Simulation summary

FePd3Cu (Cmcm), (110) surface, 7.6 Å film
functional: r2SCAN+rVV10
work function: 4.59 eV

rhombohedral Au6 Ge1 Sr1 (R-3m)
functional: DFT-r2SCAN
volume: 22.1 Å³/atom

Mg2Ge (P-62m), (10-10) surface, 6.2 Å film
functional: DFT-PBEsol
remark: doubtful
density of states within about 0.2 eV of the Fermi level: 0.617 states/eV per atom

monoclinic S2 Se2 Sn1 V1 (Pm), substitutional phosphorus impurity at the selenium site (P_Se) (site 1 of 4), 12.5% P-doped
functional: optPBE-vdW
density of states within about 0.4 eV of the Fermi level: 0.478 states/eV per atom
spin polarisation near the Fermi level: 28.65 %
net spin moment of the cell: 1.815 μB
largest spin moment on one atom: 0.897 μB

monoclinic C3 Se2 Y6 (C2/m), neutral carbon vacancy (VC) (site 2 of 2), 33-atom supercell, elemental reference states
functional: DFT (LDA)
remark: doubtful: it includes the strain energy of another functional's geometry
defect formation energy: 1.21 eV

Cs2LiTlCl6 (Fm-3m), neutral Cs vacancy, 30-atom cell
functional: RS-DDH
remark: doubtful
net spin moment of the cell: 1 μB

tetragonal Al1 Ga2 N1 P2 (100) surface (I-4m2), d_slab = 3.6 Å
functional: AM05
ionization energy: 5.07 eV

TiV3N4 (Pm-3m)
functional: RPA@PBEsol
remark: doubtful: it includes the strain energy of another functional's geometry
energy of mixing from TiN and VN in the Fm-3m structure: 3.929 meV/atom

orthorhombic Al1 S1 Zr3 (Cmcm), substitutional hafnium impurity at the zirconium site (HfZr) (15-fold site), substitution level 1/18
functional: r2SCAN+SOC
density of states within about 0.4 eV of the Fermi level: 0.631 states/eV per atom

trigonal Al7 Zn2 (P-31m)
functional: r2SCAN+D3(BJ)
density of states within about 0.2 eV of the Fermi level: 0.323 states/eV per atom

tetragonal Mo1 Ni1 Pd1 Pt1 (110) surface (P4mm), d_slab = 5.7 Å
functional: DFT-HSE06
work function: 4.82 eV

tetragonal Cu1 Ga2 Ir2 Mn1 Ti2 (P-4m2)
functional: DFT-HSE06
density of states within about 0.4 eV of the Fermi level: 0.241 states/eV per atom

hexagonal Nb2 S8 Ta1 W1 (P-6m2), substitutional selenium impurity at the sulfur site (SeS) (site 3 of 4), substitution level 1/32
functional: rVV10
density of states within about 0.4 eV of the Fermi level: 0.537 states/eV per atom

tetragonal Ba2 Ga1 Pd4 Sb3 (P-4m2), neutral barium vacancy (VBa), periodic cell with 30 atoms
functional: DFT-HSE06
density of states within about 0.4 eV of the Fermi level: 0.440 states/eV per atom

trigonal Cu2 Mg3 Rh1 (10-10) surface (P-3m1), d_slab = 3.8 Å
functional: DFT-PBEsol
work function: 3.50 eV

chalcopyrite CdSnAs2 (I-42d), Ga substituting for Sn, 1 in 8
functional: DFT (LDA)
remark: doubtful: it includes the strain energy of another functional's geometry
substitution energy: 0.03 eV

trigonal F6 Ga1 In1 Mn1 (11-20) surface (P312), d_slab = 5.4 Å
functional: r2SCAN+rVV10
net moment: 0.56 μB/atom

YZr3Al8 (R3m), Na substituting for Zr (next to 12 Al and 4 Zr), 1 in 12
functional: DFT-HSE06
density of states within about 0.4 eV of the Fermi level: 0.313 states/eV per atom

tetragonal O6 Ti1 Zr2 (001) surface (P42/mnm), d_slab = 14.1 Å
functional: DFT-r2SCAN
electron affinity: 1.81 eV

monoclinic ordered Sn0.375Ge0.0625Si0.5625 (Cm), substitutional lead impurity at the silicon site (PbSi) (site 8 of 9), substitution level 1/27
functional: DFT-r2SCAN
lattice constant a: 7.234 Å
lattice constant b: 4.177 Å
lattice constant c: 27.49 Å
mean distance from the doped site to its 4 nearest neighbours: 2.701 Å
change in volume per atom: 1.449 %

triclinic CuWO4 (P-1), Rh substituting for Cu, 1 in 4
functional: DFT-r2SCAN
remark: not the ground state; doubtful
substitution energy: 0.24 eV

Pb5CdSe6 (C2/m), (010) surface, 6.4 Å film
functional: BLYP
calculated band gap: 0.00 eV

orthorhombic C2 Ti1 W1 (Pmm2), neutral titanium on the tungsten site (TiW), 32-atom supercell, elemental reference states
functional: optB88-vdW
remark: doubtful: it includes the strain energy of another functional's geometry
defect formation energy: -0.47 eV

tetragonal Ce1 Sb1 Te1 (P4/nmm)
functional: DFT-PBEsol
energy of formation: -1.12 eV/atom